Within rev-vdW-DF2, PtHfSe4 [#12] is found to have a mean density of states in a window of roughly ±0.2 eV centred on EF of 0.135 states/eV per atom.